Computed values

formula & space group & method & lowest zone-center optical phonon frequency (negative if imaginary) [1/cm] \\
\hline
Ag$_2$AlYSr$_2$Se$_6$ & Cm & PBEsol & 24.63 \\